Simulation summary

bare monoclinic-phase ZrO2 (001) substrate, reacted EtOH (split into C2H5O (on Zr) and H (on O)), coverage 0.93 per nm² by r2SCAN on r2SCAN+rVV10 geometries (remark: the surface is metastable, as it has a lower form; other products may be lower) → ΔE_vac relative to the adsorbate-free surface -0.25 eV
bare β-Si3N4(0001), reacted SF6 (split into F2S (on N) and 4 × F (on Si)), coverage 0.67 per nm² by r2SCAN on r2SCAN+rVV10 geometries (remark: the surface is metastable, as it has a lower form; other products may be lower) → ΔE_vac relative to the adsorbate-free surface 0.30 eV